Calculated properties

Compound	System	Functional	Remark	Outward kinetic energy left to the O once it has escaped (estimated after a recoil of 12.33 eV) [eV]	Outward kinetic energy left to the O once it has escaped (estimated after a recoil of 13.57 eV) [eV]
rearranged form of α-cristobalite SiO2(101) with NH2	recoil ejection of O from the surface, kick along the outward normal to the O atom, which has 2 O-Si bonds to the surface and lies 2.29 Å below the highest atom, 1.63 nm² cell at 0 K	r2SCAN molecular dynamics	not checked against measurements	1.04	2.66